Crystal, Symmetry, Case, Functional, Remark, Result
AgZnPS₄, No. 33, Zn_Ag defect, r2SCAN with HSE06 band edges, further charges may be stable, (−/+) charge transition level above the VBM 2.43 eV; (−/+) charge transition level below the CBM 0.96 eV; (3−/−) charge transition level above the VBM 3.19 eV; (3−/−) charge transition level below the CBM 0.20 eV
C15 LuRh₂, No. 227, "(311)-oriented surface, terminated by Lu over 3 Rh", r²SCAN, -, WF 3.88 eV
MgGa₂SnAs₄, No. 121, "V_Sn defect, growth conditions giving the lowest defect formation energy", r2SCAN+rVV10 with HSE06 band edges, further charges may be stable, defect formation energy E^f for a mid-gap Fermi level 2.73 eV
WS₂, No. 194, "Clᵢ diffusion, bulk 2H, singly negative", HSE06, "r2SCAN's barrier changed by -0.32 eV from the smaller supercell to the larger, so it may not be converged in the cell's size", E_mig within the (0 0 1) plane 1.50 eV
Cu₃Co(PO₄)₄, No. 6, -, r²SCAN, -, volume per atom 12.2 Å^3/atom
anti-ThCr2Si2-type Gd₂BiO₂, -, single silicon impurity atom, r²SCAN, it replaces Bi, enthalpy of dissolution per solute atom at saturation 0.97 eV; solute misfit volume -0.7 Å³ per solute atom
SnTaO₃, No. 5, -, r2SCAN with HSE06 band edges, -, n-type doping limit (E_CBM − EF) -1.48 eV
RbSbBrF₃, No. 2, "(010)-oriented surface, terminated by F over Rb", r²SCAN, -, γ_surf 0.18 J/m²
double perovskite NaLaMgTeO₆, -, "V_O defect, 2e site (0.81, 0.25, 0.99)", r2SCAN with HSE06 band edges, "further charges may be stable; By its imaginary polar vibration the perfect crystal would distort at 0 K, and these numbers are for the undistorted form", emission linewidth at 300 K for hole capture by the 0 charge state 0.72 eV
HfSiO₄, -, "Naᵢ diffusion, zircon-type, singly positive", RPA+ on HSE06's orbitals, this method missed its lab check, migration barrier along [0 0 1] 0.17 eV
BN, -, "Cᵢ diffusion, hexagonal, net charge 0, unpaired electrons: 2", CCSD(T) embedded in RPA+, this method missed its lab check, E_mig (within the (0 0 1) plane) 0.63 eV
zinc-blende InP, -, W_In defect, DD-RSH-CAM, -, (0/+) charge transition level above the VBM 1.26 eV; (0/+) charge transition level below the CBM 0.20 eV